Computed values

r²SCAN+rVV10 run on Br9CdCs3Cu2 (space group P-3m1) finished: calculated energy band gap = 0.0 eV